Simulation summary

ZB gallium arsenide, Ga–Ga defect pair (GaAs–GaAs), charge -1, spin 1/2, about C1 symmetry, nucleus: As with 4 Ga at 2.45 to 2.47 Å, 3.99 Å from the atom with the most spin; HSE06 (remark: sensitive to the k-mesh; rough, as it's sensitive to the k-mesh; the isotropic part lacks core polarization; in a test radical the isotropic part was over 25% off the all-electron value); ⁷⁵As A-tensor principal value closest to zero 7.21 MHz; intermediate-magnitude principal value of the ⁷⁵As hyperfine tensor 8.25 MHz; ⁷⁵As hyperfine principal component A_zz (largest in magnitude) 51.9 MHz